trigonal Bi$_2$Mg$_2$Sr (No. 164) by LDA → atomic volume 30.2 Å³/atom
monoclinic Ge$_4$N$_8$SiSn (No. 6) by r²SCAN+D3(BJ)-ATM → electron band mass 0.27 mₑ